formula; space group; system; method; remark; total spin moment per cell [μ_B]; maximum local spin moment [μ_B]
triclinic CaGe2O5; -; Ag replacing Ge (Ag_Ge) (site 3 of 3), 1 out of 8; TASK; -; 1; 0.630
spinel MgV2O4; Fd-3m; Ca replacing vanadium (Ca_V), dopant: Ca, 12.5%; HSE06; not the ground state; 13; 1.857
TlCuSe; P4/nmm; neutral Se-on-Tl antisite, 24-atom cell; r2SCAN+rVV10; doubtful; 0.442; 0.039
In2CrMnO6; P1; S replacing O (S_O) (site 4 of 6), 1 out of 18; r2SCAN; -; 21; 3.518
Nb4Pt5Sn5; I-4; neutral Nb-on-Sn antisite (4-fold site), 28-atom cell; r2SCAN+D3(BJ); -; 1; 0.387
CuSeO4; C2/c; neutral He interstitial defect (He_i), 36-atom supercell; r2SCAN; -; 6; 0.697
TlMo2O2Cl7; P-1; neutral Mo interstitial, 24-atom cell; LDA; -; 5.972; 1.964
SrCa5O6; C2/m; Bi substituting for Ca (site 1 of 3), 1 in 15; LDA; -; 1; 0.378